Calculated properties

c-BN, antisite B on the N sublattice, charge +1, spin 1/2, about Cs symmetry, nucleus: B with 3 N at 1.52 to 1.58 Å and 1 B at 1.61 Å, 1.61 Å from the atom with the most spin, mean of 2 alike by PBEsol on HSE06 geometries (remark: the ground state is unsure) => a_iso(¹¹B) 6.90 MHz, ¹¹B anisotropic hyperfine constant b (A∥ = a + 2b) 5.40 MHz, e²qQ/h for ¹¹B -1.57 MHz, site spin magnetisation (Voronoi-cell integration) 0.043 electrons